Computed values

Within PBE0, a Mo dopant on a Nb site (MoNb) in Ba3SrNb2O9 in P-3m1 (on 1 of 4 sublattice sites) is found to have a calculated largest energy gap near the Fermi level of 2.012 eV, a calculated energy gap between occupied and unoccupied states of 1.890 eV, a total magnetization of the cell of 1 μ_B and a largest local spin magnetic moment μ_spin of 0.786 μ_B. Within LDA, a sheet of 2H-WTe2 in P63/mmc (1 layer) is found to have a direction-averaged hole mass mh (harmonic mean) of 0.420 m_e. Within revPBE, the SrPtAs(11-20) surface in P63/mmc (d_slab = 6.5 Å) (remark: doubtful: it includes the strain energy of another functional's geometry) is found to have a specific surface energy of 0.90 J m-2. Within HSE06@PBE, the (10-10) surface of In5GaP6 in P31m (6.2 Å film) is found to have a calculated direct gap Eg,dir of 2.013 eV. the ordered NbAs0.5P0.5(1 0 0) surface in Pmm2 (d_slab = 8.4 Å) was studied in optB88-vdW, where its calculated bandgap equals 0.00 eV. the NiCu2Al3(10-10) surface in P-3m1 (d_slab = 10.7 Å) was studied in optB86b-vdW, where its vacuum work function equals 4.61 eV. In5Ga3Al2As10 in Pm was studied in PET-OMat-S (machine-learned potential), where its Voigt–Reuss–Hill shear modulus equals 30.31 GPa, its Hill-averaged Young's modulus equals 76.72 GPa, its highest Γ-point phonon frequency of the simulation cell equals 344.9 cm^-1 and its alloy formation enthalpy from the Cm parent compounds In4AlAs5 and Ga4AlAs5 equals 8.418 meV per atom. Within WC, the Pt2Ni(0001) surface in P-3m1 (d_slab = 12.9 Å) is found to have a magnetization M of 0.50 μB/atom. Cs2CdHgCl6 in Fm-3m was studied in PBE (remark: doubtful), where its direction-averaged hole mass mh (harmonic mean) equals 0.579 m_e. the ferroelectric LiNbO3(11-20) surface in R3c (d_slab = 5.2 Å) was studied in WC, where its calculated direct gap Eg,dir equals 3.456 eV. When bulk LiNbO3 (R3c) is measured, the smallest direct gap is 3.8 eV (single crystal, optical absorption). Within SevenNet-0 (machine-learned potential), Mg2SnSiN4 in P21 is found to have a ΔHf of -0.77 eV/atom. Within PBEsol, a (11-20) thin film of HfWC (thickness ≈ 8 Å) is found to have a density of states within about 0.2 eV of the Fermi energy of 0.698 states/eV per atom.